Computed values

r2SCAN predicts that hexagonal FeNiP [P-62m] has a mass of S taken up in step 1 relative to initial sample mass of 11.0 %.